First-principles data

W2C in P-31m, trigonal, Na solute, rich limits set by the pure elements or spontaneous vacancies, ignoring other compounds by PBEsol on r2SCAN geometries (remark: the same calculation in r2SCAN missed its lab check) → equilibrium activation energy of diffusion by W vacancies, from its most stable site (W-rich) 5.14 eV, equilibrium activation energy of diffusion by W vacancies, from its most stable site (C-rich) 5.04 eV
WSi2 in I4/mmm, dissolved Sc, rich limits set by the pure elements or spontaneous vacancies, ignoring other compounds by RPBE on r2SCAN geometries (remark: the same calculation in r2SCAN missed its lab check; may not be converged with the cell's size; this route is in doubt) → equilibrium activation energy of diffusion by W vacancies, from its most stable site (W-rich) 9.15 eV, equilibrium activation energy of diffusion by W vacancies, from its most stable site (Si-rich) 8.19 eV